Simulation summary

[AMSET (on HSE06's bands)] BiInSe₃ in R3m: electron mobility in the photodiode = 63.6 cm² V⁻¹ s⁻¹, μ_p in the photodiode = 45.3 cm² V⁻¹ s⁻¹